First-principles data

crystal, case, functional, remark, "Huang–Rhys factor in charge state +1, starting from the geometry of charge state 0", "effective phonon energy ħΩ in charge state +1, along the +1/0 configuration coordinate [meV]", "Huang–Rhys factor in charge state 0, starting from the geometry of charge state +1", "effective phonon energy ħΩ in charge state 0, along the +1/0 configuration coordinate [meV]"
low quartz (SiO2), "Mg-P pair (MgSi–PSi), net spin moment: 0 μB for charge +1, 1 μB for charge 0, metastable defect configuration for charge 0", HISS, it has rearranged away from the named sites; a lower electronic state was found; one vibration describes it poorly; such values missed their lab check, 57, 57, 240, 24